Calculations on a substitutional Pt dopant (Pt_Ge) in Ge-I (at the measured lattice, charge +1, spin 1/2, about C3v symmetry, nucleus: Ge with 1 Pt at 2.41 Å and 3 Ge at 2.44 to 2.48 Å, 2.41 Å from the atom with the most spin, mean of 3 alike) with HSE06 (remark: sensitive to the k-mesh; rough, as it's sensitive to the k-mesh; the isotropic part lacks core polarization) yield an isotropic ⁷³Ge hyperfine coupling a of -4.64 MHz and an axial ⁷³Ge hyperfine coupling b (A∥ = a + 2b) of -1.48 MHz. With HSE06, we obtain for substitutional As on the Ge site (As_Ge) in argutite (GeO2) (charge 0, spin 1/2, about D2h symmetry, nucleus: Ge with 6 O at 1.87 to 1.92 Å, 2.9 Å from the atom with the most spin, mean of 2 alike) (remark: this charge is never the stable one; the isotropic part lacks core polarization) an isotropic ⁷³Ge hyperfine coupling a of -18.7 MHz and an axial ⁷³Ge hyperfine coupling b (A∥ = a + 2b) of 0.03 MHz.